compound  functional  d(Sc_ads–Al_surf), shortest [angstrom]  d(I_ads–Sc_surf), shortest [angstrom]  r(Sc–I) within the adsorbate [angstrom]
ScI<sub>3</sub> adsorbed on the Al/Sc termination of Al<sub>3</sub>Sc(111)  rev-vdW-DF2  2.88  2.97  2.84